DFT results

Compound  System  Theory  Remark  ⁹¹Zr Fermi contact term A_iso [MHz]
m-zirconia  complex of Zr-site Al and H in an interstitial position, charge -1, spin 1/2, about C1 symmetry, nucleus: Zr with 7 O at 2.03 to 2.31 Å, 3.92 Å from the atom with the most spin  DD-PBE0 on HSE06 geometries  hardly checked against measurements for such a metal; this charge is never the stable one; much of the isotropic part may be the PAW potential's error; the isotropic part is numerically unsure by about 3 MHz; the orbital term is left out, and may be large; the isotropic part lacks core polarization  6.36